Calculated properties

[GGA-PBEsol] Ga2AlPAs2 [P3m1], (11-20) surface, 8.0 Å film: electron affinity = 4.21 eV